Simulation summary

crystal	space group	theory	average distance from Se to its 4 nearest neighbors [Å]
Cu2InAlSeS3	P1, No. 1	HSE	2.475